{"formula": "tetragonal P42/nmc Hf0.25Zr0.75O2 with Ba substituting 6.25% of the cation sites and charge-compensating vacancies on 3.12% of the O sites", "case": "0 GPa, Zr23Hf7Ba2O62 quasirandom supercell, single configuration", "xc": "r2SCAN+rVV10", "remark": "the tetragonal cell is distorted, and is tetragonal only on average", "density [g cm⁻³]": 6.996, "effective IR-active phonon frequency [cm^-1]": 236}
{"formula": "tetragonal P42/nmc HfO2 with Mg substituting 3.12% of the cation sites and charge-compensating vacancies on 1.56% of the O sites", "case": "on a (111) polar-phase template at +1% epitaxial strain, in its own energetically favored orientation, one Hf31MgO63 quasirandom configuration", "xc": "r2SCAN+rVV10", "remark": "the tetragonal cell is distorted, and is tetragonal only on average", "density [g cm⁻³]": 10.256, "effective IR-active phonon frequency [cm^-1]": 213}
{"formula": "ZrO2 (polar orthorhombic Pca2₁) doped with Al on 6.25% of the cation sublattice and charge-balanced by vacancies on 1.56% of O sites", "case": "(001) film, biaxial strain ε = -1%, one quasi-random cation arrangement in a Zr30Al2O63 cell", "xc": "r2SCAN+rVV10", "density [g cm⁻³]": 5.950, "effective IR-active phonon frequency [cm^-1]": 278}
{"formula": "wurtzite AlN with Ca on 8.33% of the cation sites and Hf on 8.33% of the cation sites", "case": "(0001) film at +2% biaxial strain, one quasi-random Al40Ca4Hf4N48 cell", "xc": "r2SCAN+rVV10", "density [g cm⁻³]": 3.965, "effective polar phonon frequency normal to the c axis [cm^-1]": 590, "effective IR-active phonon frequency for E ∥ c [cm^-1]": 515}
{"formula": "Ca-Si co-doped wurtzite GaN with 8.33% Ca and 8.33% Si on the cation sites", "case": "0 GPa, Ga40Ca4Si4N48 quasirandom supercell, single configuration", "xc": "r2SCAN+rVV10", "density [g cm⁻³]": 5.587, "effective polar phonon frequency normal to the c axis [cm^-1]": 534, "effective IR-active phonon frequency for E ∥ c [cm^-1]": 517}
{"formula": "tetragonal (P42/nmc) HfO2 with uncompensated vacancies on 3.12% of the O sites", "case": "clamped to the polar phase's (001) plane at -2% biaxial strain, in its own lowest orientation, Hf32O62 cell", "xc": "r2SCAN+rVV10", "density [g cm⁻³]": 10.650, "effective IR-active phonon frequency [cm^-1]": 156}
{"formula": "tetragonal P42/nmc ZrO2 with Mg substituting 3.12% of the cation sites and charge-compensating vacancies on 1.56% of the O sites", "case": "on a (111) polar-phase template at +2% epitaxial strain, in its own energetically favored orientation, one Zr31MgO63 quasirandom configuration", "xc": "r2SCAN+rVV10", "remark": "the tetragonal cell is distorted, and is tetragonal only on average", "density [g cm⁻³]": 5.865, "effective IR-active phonon frequency [cm^-1]": 229}
{"formula": "W", "sg": "#229", "case": "randomly distributed C interstitials, defect-to-lattice-site ratio 12.0:100", "xc": "DFT (PBEsol)", "density [g cm⁻³]": 18.7, "relative volume difference from the pristine crystal with the same number of sites (uncertain by 0.5 percentage points or more) [%]": 6.2}
{"formula": "solid Zn(C7H9N)2(C5H9OS)2 (C7H9N has SMILES Cc1cncc(C)c1, C5H9OS has SMILES CC(C)(C)C(=O)[S-])", "case": "ordered representation of a disordered molecular crystal, in space group P-1, primitive cell containing 2 formula units", "xc": "rev-vdW-DF2", "density [g cm⁻³]": 1.317}
{"formula": "polar o-phase of ZrO2 (Pca2₁)", "case": "(101)-oriented film, 0% biaxial strain", "xc": "r2SCAN+rVV10", "density [g cm⁻³]": 6.037, "effective IR-active phonon frequency [cm^-1]": 307}
{"formula": "tetragonal P42/nmc ZrO2 with In substituting 6.25% of the cation sites and charge-compensating vacancies on 1.56% of the O sites", "case": "on a (111) polar-phase template at -2% epitaxial strain, in its own energetically favored orientation, one Zr30In2O63 quasirandom configuration", "xc": "r2SCAN+rVV10", "density [g cm⁻³]": 6.148, "effective IR-active phonon frequency [cm^-1]": 222}
{"formula": "solid Hf(C14H24N)(C7H7) (C14H24N has SMILES Cc1c(C(C)(C)C)[n-]c(C(C)(C)C)c1C, C7H7 has SMILES C1=CC=C[CH-]C=C1)", "case": "molecular crystal, space group P212121, 4 formula units per primitive cell, hypothetical packing copied from the Zr analogue", "xc": "rev-vdW-DF2", "density [g cm⁻³]": 1.698, "shortest lattice parameter [angstrom]": 9.516, "intermediate lattice parameter [angstrom]": 13.825, "greatest of the three unit-cell edge lengths [angstrom]": 14.148}
{"formula": "dysprosium-doped Hf0.5Zr0.5O2, monoclinic P21/c polymorph, 6.25% cation-site substitution, 1.56% of O sites vacant as compensation", "case": "0 GPa, Hf15Zr15Dy2O63 quasirandom supercell, single configuration", "xc": "r2SCAN+rVV10", "density [g cm⁻³]": 7.937, "effective IR-active phonon frequency [cm^-1]": 344}
{"formula": "scandium-doped HfO2, monoclinic P21/c polymorph, 6.25% cation-site substitution, 1.56% of O sites vacant as compensation", "case": "on a (111) polar-phase template at +3% epitaxial strain, in its own energetically favored orientation, one Hf30Sc2O63 quasirandom configuration", "xc": "r2SCAN+rVV10", "density [g cm⁻³]": 9.964, "effective IR-active phonon frequency [cm^-1]": 335}
{"formula": "amorphous Ti35Si22N43", "xc": "DFT (r2SCAN)", "remark": "not checked against measurements; a learned potential made the glass", "density [g/cm³]": 4.00, "rough bulk modulus [GPa]": 170}
{"formula": "wurtzite Al0.67Sc0.33N with Ga on 16.7% of the cation sites", "case": "(0001) film at +1% biaxial strain, one quasi-random Al24Sc16Ga8N48 cell", "xc": "r2SCAN+rVV10", "density [g cm⁻³]": 3.816, "effective polar phonon frequency normal to the c axis [cm^-1]": 584, "effective IR-active phonon frequency for E ∥ c [cm^-1]": 463}
{"formula": "tetragonal P42/nmc Hf0.5Zr0.5O2 with Ba substituting 6.25% of the cation sites and charge-compensating vacancies on 3.12% of the O sites", "case": "on a (001) polar-phase template at +2% epitaxial strain, in its own energetically favored orientation, one Hf15Zr15Ba2O62 quasirandom configuration", "xc": "r2SCAN+rVV10", "remark": "the tetragonal cell is distorted, and is tetragonal only on average", "density [g cm⁻³]": 7.844, "effective IR-active phonon frequency [cm^-1]": 251}
{"formula": "monoclinic (P21/c) HfO2 with Y on 6.25% of the cation sites and compensating vacancies on 1.56% of the O sites", "case": "clamped to the polar phase's (001) plane at +1% biaxial strain, in its own lowest orientation, one quasi-random Hf30Y2O63 cell", "xc": "r2SCAN+rVV10", "density [g cm⁻³]": 9.763, "effective IR-active phonon frequency [cm^-1]": 333}
{"formula": "Zn-Si co-doped wurtzite GaN with 12.5% Zn and 12.5% Si on the cation sites", "case": "0 GPa, Ga36Zn6Si6N48 quasirandom supercell, single configuration", "xc": "r2SCAN+rVV10", "density [g cm⁻³]": 5.839, "effective polar phonon frequency normal to the c axis [cm^-1]": 549, "effective IR-active phonon frequency for E ∥ c [cm^-1]": 529}
{"formula": "barium-doped ZrO2, monoclinic P21/c polymorph, 6.25% cation-site substitution, 3.12% of O sites vacant as compensation", "case": "0 GPa, Zr30Ba2O62 quasirandom supercell, single configuration", "xc": "r2SCAN+rVV10", "density [g cm⁻³]": 5.865, "effective IR-active phonon frequency [cm^-1]": 333}
{"formula": "ZrO2 (polar orthorhombic Pca2₁) doped with Er on 6.25% of the cation sublattice and charge-balanced by vacancies on 1.56% of O sites", "case": "(001) film, biaxial strain ε = 0%, one quasi-random cation arrangement in a Zr30Er2O63 cell", "xc": "r2SCAN+rVV10", "density [g cm⁻³]": 6.185, "effective IR-active phonon frequency [cm^-1]": 299}
{"formula": "amorphous TiN", "xc": "DFT (r2SCAN)", "remark": "not checked against measurements; a learned potential made the glass", "density [g/cm³]": 4.77, "rough bulk modulus [GPa]": 200}
{"formula": "Mo2N", "sg": "#141", "case": "random distribution of Si on the Mo sublattice, 9% of Mo sites, equivalent to 6.2 per 100 total lattice sites", "xc": "DFT (PBEsol)", "remark": "the perfect host distorts too; even the perfect host changes shape in PBEsol, so it may not keep this structure; a cell changed shape, which a film might not allow", "density [g cm⁻³]": 9.16, "relative volume difference from the pristine crystal with the same number of sites (uncertain by 0.5 percentage points or more) [%]": -1.8}
{"formula": "ZrO2 with the monoclinic P21/c structure and 18.8% cationic substitution by Si", "case": "0 GPa, Zr26Si6O64 quasirandom supercell, single configuration", "xc": "r2SCAN+rVV10", "remark": "the monoclinic phase is strongly distorted; a more distorted form of the stress-free monoclinic phase is lower", "density [g cm⁻³]": 5.484, "effective IR-active phonon frequency [cm^-1]": 341}